DFT results

[hybrid DFT (HSE06)] SrBi2O4 [C2/m]: net magnetic moment μ = 0.00 μ_B/atom
[Boltzmann equation in PET-MAD, on a structure that the potential relaxed and DFT didn't] NaTaVCo2Sb3 [#156], temperature: 300: fractional contribution of the wave-like channel to κ_ph at T = 300 K from the BTE using a machine-learning potential (MLP) = 2.61 %, proportion of heat-carrying phonon scattering due to 4-phonon interactions at 300 K (Peierls-Boltzmann equation, machine-learning force field) = 7.3 %, MFP below which phonons contribute 50% of κ_lat at 300 K (ML potential, BTE) = 20.5 nm, lattice thermal conductivity along the a axis at 300 K from the Boltzmann transport equation with a machine learning interatomic potential = 4.95 W/m·K, lattice thermal conductivity along the b axis at 300 K from the Boltzmann transport equation with a machine-learning potential = 4.95 W/m·K, κ_L along c at 300 K (MLIP-BTE) = 0.71 W/m·K
[Boltzmann equation in PET-MAD, on a structure that the potential relaxed and DFT didn't] PbLaY3Ge3O13 [#173], temperature: 300: MLIP-BTE ⟨κ_lat⟩ at 300 K = 1.10 W/m·K, κ_L along the highest-κ_L direction (BTE, MLIP, 300 K) = 1.58 W/m·K, Boltzmann-transport lattice thermal conductivity κ_l along the poorest-conducting direction at 300 K from a machine-learned force field = 0.87 W/m·K, anisotropy factor κ_lat(max)/κ_lat(min) at T = 300 K from the BTE with MLIP force constants = 1.83, average isotopically pure lattice thermal conductivity at 300 K (BTE, machine-learning potential) = 1.11 W/m·K, avg. phonon linewidth/frequency (300 K, BTE, ML potential) = 3.72 %
[DFT (r2SCAN)] VMnRuOs [#216]: formation energy per atom = -0.27 eV per atom